First-principles data

When a (100)-oriented orthorhombic PtCo₂ surface (Pnma, orthorhombic) (7.7 Å thick layer) is calculated with DFT-LDA, the magnetic moment per atom is 1.31 μ_B/atom.